{"formula": "PdGa5", "sg": "I4/mcm, #140", "case": "Vac_{Ga} (q = 0) (10-fold site), 48-site supercell, μ_Ga at the Ga-rich limit", "xc": "DFT (PBEsol)", "remark": "doubtful", "defect formation enthalpy ΔH_f [eV]": 0.5}